{"compound": "CaP7", "space_group": "P2_1/c, #14", "method": "r²SCAN", "formation energy [eV atom⁻¹]": -0.40}
{"compound": "RbNbSi3O9", "space_group": "P-6c2", "method": "r²SCAN", "formation energy [eV atom⁻¹]": -2.95}
{"compound": "BaCaMgSb2", "space_group": "Cmc21", "method": "r2SCAN+rVV10", "formation energy [eV atom⁻¹]": -1.17}
{"compound": "V14MoAu", "space_group": "P4/mmm", "method": "r²SCAN", "formation energy [eV atom⁻¹]": -0.07}
{"compound": "LaSe3Y", "space_group": "Pnma, #62", "method": "r2SCAN+rVV10", "formation energy [eV atom⁻¹]": -2.29}
{"compound": "Ga3PPt4Sr2", "space_group": "P-4m2, #115", "method": "r²SCAN", "formation energy [eV atom⁻¹]": -0.93}
{"compound": "Br5CoCu2", "space_group": "Cm, #8", "method": "r2SCAN+U+rVV10", "formation energy [eV atom⁻¹]": -0.41}
{"compound": "Au4Ba2Ge3In", "space_group": "P-4m2, #115", "method": "r²SCAN", "formation energy [eV atom⁻¹]": -0.56}
{"compound": "La2W2O7(TeO3)2", "space_group": "P-1", "method": "r²SCAN", "formation energy [eV atom⁻¹]": -2.43}
{"compound": "Br5MnPbTl", "space_group": "C2/c, #15", "method": "r2SCAN+U+rVV10", "formation energy [eV atom⁻¹]": -1.04}
{"compound": "B11Ba4FO20", "space_group": "Cmc2_1, #36", "method": "r²SCAN", "formation energy [eV atom⁻¹]": -2.90}
{"compound": "CrCu2F6", "space_group": "Pnnm, #58", "method": "r2SCAN+U", "formation energy [eV atom⁻¹]": -2.21}